DFT results

| formula | system | method | remark | result |
|---|---|---|---|---|
| low-density a-InGaZnO4 (ρ = 5.53 g/cm³) | O atom (neighbours Ga at 1.81 Å (which has 4 O), Ga at 1.86 Å (3 O), In at 2.14 Å (6 O); 3.06 Å from the defect) at an O vacancy (charge 0; the missing O was bonded to 1 Ga and 2 Zn; nearest metals Ga at 1.4 Å, Zn at 1.8 Å, Ga at 2.9 Å, Zn at 3.1 Å and Ga at 3.8 Å), 1 eV broadening, energy scale calibrated to ZnO's measured peak | r2SCAN with half a core hole | not checked against measurements; a learned potential made the glass | O K-edge absorption intensity at the top of peak 1 of 4 (as a cross section) 0.59 Mb; O K-edge XANES peak height (absolute cross section, 2nd of 4 peaks) 0.81 Mb; O K-edge NEXAFS cross section at the 3rd of 4 maxima 1.22 Mb; peak absorption cross section σ_peak at the oxygen K edge (4th peak out of 4) 0.47 Mb |
| Ru(EtCp)2 adsorbed on fluorinated bixbyite In2O3(111), with 3.4 bridging F per nm² | coverage 0.56 per nm², intact | rev-vdW-DF2//r2SCAN+rVV10 | not checked against measurements | ΔE_ads (negative means binding) -1.11 eV |
| AsH3/monoclinic HfO2(001) adsorption system, bare surface | coverage 0.95 per nm², intact | r2SCAN+rVV10 | the surface is metastable, as it has a lower form | shortest bond length between an As atom of the adsorbate and an Hf atom of the surface 2.95 angstrom; largest Δr(As–H) upon adsorption -0.019 angstrom |
| hydroxylated wurtzite ZnO(10-10) with 3.0 on-top OH, 3.0 μ-OH and 3.0 H2O per square nanometre | C atom (in C2H5S; bonded to 2 H, C and S) of reacted EtSH (split into C2H5S (on Zn) and H2O (with OH from the slab, with no bond to the surface)), coverage 0.75 per nm² | r2SCAN+rVV10 | other products may be lower | C–H bond length 1.09 angstrom; length of the C–C bond 1.52 angstrom; C–S bond length 1.83 angstrom; height relative to the topmost heavy atom of the surface before adsorption 1.7 angstrom |